DFT results

compound & space group & theory & cell volume per atom [Å3/atom] \\
\hline
Li2CdSiTe2Se2 & C2, #5 & r2SCAN meta-GGA & 27.0 \\
NbIr3Al2 & P4/mmm, #123 & r2SCAN meta-GGA & 14.2 \\